Computed values

product complex of the gas-phase protolysis Ni(CH2CHCH2)Cp + HN(CH3)2 → Ni(N(CH3)2)Cp + CH3CHCH2, multiplicity: singlet
functional: ωB97X-D3(BJ)
r(Ni–C) of the scissile bond: 2.03 Å
Ni-C Mayer bond order (bond broken by the reaction): 1.17
r(H–N) of the scissile bond: 2.47 Å
H-N Mayer bond order (bond broken by the reaction): 0.00
r(Ni–N) for the bond made in the reaction: 1.87 Å
Mayer bond order of the new Ni–N bond made by the reaction: 0.79

product complex of the gas-phase silylation Ni(CH2CHCH2)Cp + SiHCl3 → Ni(SiCl3)Cp + CH3CHCH2, multiplicity: singlet
functional: ωB97X-D3(BJ)
r(Ni–C) of the scissile bond: 2.00 Å
Ni-C Mayer bond order (bond broken by the reaction): 1.29
r(H–Si) of the scissile bond: 4.11 Å
H-Si Mayer bond order (bond broken by the reaction): 0.00
r(Ni–Si) for the bond made in the reaction: 2.17 Å
Mayer bond order of the new Ni–Si bond made by the reaction: 0.91

product complex of the gas-phase protolysis NiCp2 + CH3CH2OH → Ni(CH3CH2O)Cp + CpH, 2S+1 = 3
functional: ωB97X-D3(BJ)
r(Ni–C) of the scissile bond: 2.52 Å
Ni-C Mayer bond order (bond broken by the reaction): 0.39
r(H–O) of the scissile bond: 5.02 Å
H-O Mayer bond order (bond broken by the reaction): 0.00
r(Ni–O) for the bond made in the reaction: 1.81 Å
Mayer bond order of the new Ni–O bond made by the reaction: 0.88